amorphous Ga-Zn oxide (Ga:Zn = 5:1), O atom (bonded to 3 Ga and 1 Zn; to 3 Ga without the defect; 2.32 Å from the defect) at an O vacancy (charge +2; the missing O was bonded to 2 Ga and 1 Zn; nearest metals Ga at 1.8 Å, Zn at 2.4 Å, Ga at 2.5 Å, Ga at 3.2 Å and Ga at 3.5 Å) | r²SCAN (remark: not checked against measurements; a learned potential made the glass; without the cell's charged background, about 0.2 eV higher per unit of positive charge; with the core hole its sign may differ) | initial-state O 1s binding energy relative to the average for oxygen in the defect-free film: 1.04 eV | defect-induced initial-state shift in the O 1s binding energy of the same atom: 0.39 eV
amorphous indium gallium zinc oxide with an atomic ratio of In:Ga:Zn = 10:1:1, O atom (bonded to 3 In and 1 Zn; to 4 In without the defect; 3.05 Å from the defect) at an O vacancy holding one H (charge -1; as H on metal; the missing O was bonded to 4 In; nearest metals In at 2.0 Å, In at 2.4 Å, Zn at 2.6 Å, In at 2.8 Å and In at 2.8 Å) | r²SCAN (remark: not checked against measurements; a learned potential made the glass; it may ionize in a larger cell; metals trap two of the electrons, and in HSE06 such forms are almost never as stable as charge +1; includes a lasting rearrangement of the glass; without the cell's charged background, about 0.2 eV higher per unit of positive charge; with the core hole its sign may differ) | initial-state O 1s binding energy relative to the average for oxygen in the defect-free film: -0.30 eV | defect-induced initial-state shift in the O 1s binding energy of the same atom: 0.18 eV
amorphous indium gallium zinc oxide with an atomic ratio of In:Ga:Zn = 2:3:1, O atom (bonded to 2 In, 1 Ga and 1 Zn; 2.71 Å from the defect) at an O vacancy (charge 0; the missing O was bonded to 1 In, 1 Ga and 1 Zn; nearest metals In at 1.8 Å, Ga at 2.0 Å, Zn at 2.2 Å, In at 3.3 Å and In at 3.5 Å) | r²SCAN (remark: not checked against measurements; a learned potential made the glass; includes a lasting rearrangement of the glass; with the core hole its sign may differ) | initial-state O 1s binding energy relative to the average for oxygen in the defect-free film: -0.22 eV | defect-induced initial-state shift in the O 1s binding energy of the same atom: 0.16 eV
amorphous In-Ga-Zn oxide (In:Ga:Zn = 4:1:1), O atom (of a hydroxyl; neighbours Zn at 2.07 Å (which has 5 O), In at 2.25 Å (6 O), In at 2.31 Å (6 O); H at 0.969 Å; 0.97 Å from the defect) at interstitial H (charge -1; as a hydroxyl; nearest metals Zn at 2.4 Å, In at 2.5 Å, Zn at 2.7 Å, In at 2.8 Å and In at 3.0 Å) | r²SCAN (remark: not checked against measurements; a learned potential made the glass; it may ionize in a larger cell; metals trap two of the electrons, and in HSE06 such forms are almost never as stable as charge +1; without the cell's charged background, about 0.2 eV higher per unit of positive charge; with the core hole its sign may differ) | initial-state O 1s binding energy relative to the average for oxygen in the defect-free film: 0.69 eV | defect-induced initial-state shift in the O 1s binding energy of the same atom: 1.19 eV
amorphous In-Ga-Zn oxide (In:Ga:Zn = 1:1:2), O atom (bonded to 3 In and 1 Zn; 3.17 Å from the defect) at an O vacancy (charge 0; the missing O was bonded to 2 In, 1 Ga and 1 Zn; nearest metals Ga at 1.6 Å, In at 1.9 Å, Zn at 2.3 Å, In at 2.7 Å and Ga at 3.0 Å) | r²SCAN (remark: not checked against measurements; a learned potential made the glass; includes a lasting rearrangement of the glass; with the core hole its sign may differ) | initial-state O 1s binding energy relative to the average for oxygen in the defect-free film: -0.53 eV | defect-induced initial-state shift in the O 1s binding energy of the same atom: -0.01 eV
amorphous InGaO_x (In/Ga = 2/1), O atom (bonded to 2 In and 1 Ga; 2.80 Å from the defect) at an O vacancy (charge 0; the missing O was bonded to 2 In and 2 Ga; nearest metals Ga at 1.6 Å, In at 2.1 Å, Ga at 2.2 Å, In at 2.4 Å and Ga at 3.4 Å) | r²SCAN (remark: not checked against measurements; a learned potential made the glass; the structure isn't a minimum in HSE06; with the core hole its sign may differ) | initial-state O 1s binding energy relative to the average for oxygen in the defect-free film: -0.39 eV | defect-induced initial-state shift in the O 1s binding energy of the same atom: 0.21 eV
amorphous In-Ga-Zn oxide (In:Ga:Zn = 1:4:1), O atom (neighbours Ga at 1.86 Å (which has 4 O), Ga at 1.87 Å (4 O), In at 2.10 Å (4 O); 2.46 Å from the defect) at interstitial H (charge -1; as H on metal; nearest metals Ga at 1.8 Å, In at 1.9 Å, Ga at 2.8 Å, Ga at 3.0 Å and Zn at 3.2 Å) | r²SCAN (remark: not checked against measurements; a learned potential made the glass; usually not the lowest form at this charge; without the cell's charged background, about 0.2 eV higher per unit of positive charge; with the core hole its sign may differ) | initial-state O 1s binding energy relative to the average for oxygen in the defect-free film: -0.53 eV | defect-induced initial-state shift in the O 1s binding energy of the same atom: -0.62 eV
amorphous indium gallium zinc oxide with an atomic ratio of In:Ga:Zn = 1:2:1, O atom (neighbours Ga at 1.88 Å (which has 4 O), Zn at 1.98 Å (4 O), Zn at 2.04 Å (4 O), In at 2.48 Å (6 O)), defect-free quenched configuration #6 | r²SCAN (remark: not checked against measurements; a learned potential made the glass) | initial-state O 1s binding energy relative to the average for oxygen in the defect-free film: 0.09 eV
low-density amorphous InGaZnO<sub>4</sub> (5.24 g/cm³), O atom (bonded to 2 In, 1 Ga and 1 Zn; 2.73 Å from the defect) at an O vacancy with one H 3.1 Å away (charge -1; as H on metal; the missing O was bonded to 1 In, 2 Ga and 1 Zn; the metals nearest to the vacant site are Zn at 1.6 Å, In at 2.0 Å, Ga at 2.3 Å, In at 3.2 Å and Ga at 3.4 Å) | r²SCAN (remark: not checked against measurements; a learned potential made the glass; it may ionize in a larger cell; metals trap two of the electrons, and in HSE06 such forms are almost never as stable as charge +1; without the cell's charged background, about 0.2 eV higher per unit of positive charge; with the core hole its sign may differ) | initial-state O 1s binding energy relative to the average for oxygen in the defect-free film: 0.12 eV | defect-induced initial-state shift in the O 1s binding energy of the same atom: 0.15 eV
amorphous Ga-Zn oxide (Ga:Zn = 1:2), O atom (bonded to 1 Ga and 3 Zn; 2.97 Å from the defect) at an O vacancy (charge +2; the missing O was bonded to 1 Ga and 2 Zn; nearest metals Zn at 1.8 Å, Ga at 1.9 Å, Zn at 2.2 Å, Ga at 3.1 Å and Zn at 3.4 Å) | r²SCAN (remark: not checked against measurements; a learned potential made the glass; includes a lasting rearrangement of the glass; without the cell's charged background, about 0.2 eV higher per unit of positive charge; with the core hole its sign may differ) | initial-state O 1s binding energy relative to the average for oxygen in the defect-free film: 0.29 eV | defect-induced initial-state shift in the O 1s binding energy of the same atom: -0.10 eV
amorphous In-Ga oxide (In:Ga = 1:1), O atom (bonded to 1 In and 2 Ga; 2.63 Å from the defect) at an O vacancy holding one H (charge +1; as H on metal; the missing O was bonded to 3 In and 1 Ga; nearest metals Ga at 1.9 Å, In at 2.3 Å, In at 2.6 Å, In at 2.7 Å and Ga at 3.6 Å) | r²SCAN (remark: not checked against measurements; a learned potential made the glass; without the cell's charged background, about 0.2 eV higher per unit of positive charge; with the core hole its sign may differ) | initial-state O 1s binding energy relative to the average for oxygen in the defect-free film: 0.86 eV | defect-induced initial-state shift in the O 1s binding energy of the same atom: 0.42 eV
amorphous GaZnO_x (Ga/Zn = 1/5), O atom (bonded to 1 Ga and 3 Zn; 2.46 Å from the defect) at interstitial H (charge -1; as H on metal; nearest metals Zn at 1.6 Å, Ga at 1.7 Å, Ga at 3.1 Å, Zn at 3.2 Å and Zn at 3.4 Å) | r²SCAN (remark: not checked against measurements; a learned potential made the glass; usually not the lowest form at this charge; without the cell's charged background, about 0.2 eV higher per unit of positive charge; with the core hole its sign may differ) | initial-state O 1s binding energy relative to the average for oxygen in the defect-free film: 0.10 eV | defect-induced initial-state shift in the O 1s binding energy of the same atom: -0.69 eV
amorphous GaZnO_x (Ga/Zn = 2/1), O atom (bonded to 3 Ga; 2.82 Å from the defect) at an O vacancy (charge +2; the missing O was bonded to 2 Ga and 1 Zn; nearest metals Ga at 2.0 Å, Ga at 2.4 Å, Zn at 2.9 Å, Ga at 3.0 Å and Zn at 3.7 Å) | r²SCAN (remark: not checked against measurements; a learned potential made the glass; includes a lasting rearrangement of the glass; without the cell's charged background, about 0.2 eV higher per unit of positive charge; with the core hole its sign may differ) | initial-state O 1s binding energy relative to the average for oxygen in the defect-free film: 0.99 eV | defect-induced initial-state shift in the O 1s binding energy of the same atom: 0.62 eV
amorphous InZnO_x (In/Zn = 5/1), O atom (of a hydroxyl; neighbours In at 2.18 Å (which has 6 O), In at 2.29 Å (6 O), In at 2.56 Å (6 O); H at 0.975 Å; 0.97 Å from the defect) at interstitial H (charge +1; as a hydroxyl; nearest metals Zn at 2.5 Å, In at 2.6 Å, In at 2.7 Å, In at 2.9 Å and In at 3.1 Å) | r²SCAN (remark: not checked against measurements; a learned potential made the glass; without the cell's charged background, about 0.2 eV higher per unit of positive charge; with the core hole its sign may differ) | initial-state O 1s binding energy relative to the average for oxygen in the defect-free film: 0.42 eV | defect-induced initial-state shift in the O 1s binding energy of the same atom: 0.60 eV
amorphous indium gallium zinc oxide with an atomic ratio of In:Ga:Zn = 1:3:6, O atom (neighbours Zn at 1.88 Å (which has 3 O), Ga at 1.94 Å (4 O), Zn at 2.04 Å (4 O), Zn at 2.22 Å (4 O); 2.75 Å from the defect) at an O vacancy (charge +2; the missing O was bonded to 4 Zn; nearest metals Zn at 2.1 Å, Zn at 2.6 Å, Zn at 2.8 Å, Zn at 2.9 Å and Ga at 3.5 Å) | r²SCAN (remark: not checked against measurements; a learned potential made the glass; without the cell's charged background, about 0.2 eV higher per unit of positive charge; with the core hole its sign may differ) | initial-state O 1s binding energy relative to the average for oxygen in the defect-free film: 1.09 eV | defect-induced initial-state shift in the O 1s binding energy of the same atom: 1.19 eV
amorphous InZnO_x (In/Zn = 1/3), O atom (bonded to 4 Zn; 3.44 Å from the defect) at an O vacancy (charge +2; the missing O was bonded to 1 In and 3 Zn; nearest metals Zn at 2.4 Å, In at 2.4 Å, Zn at 2.5 Å, Zn at 2.7 Å and Zn at 2.9 Å) | r²SCAN (remark: not checked against measurements; a learned potential made the glass; without the cell's charged background, about 0.2 eV higher per unit of positive charge; with the core hole its sign may differ) | initial-state O 1s binding energy relative to the average for oxygen in the defect-free film: 0.89 eV | defect-induced initial-state shift in the O 1s binding energy of the same atom: 0.29 eV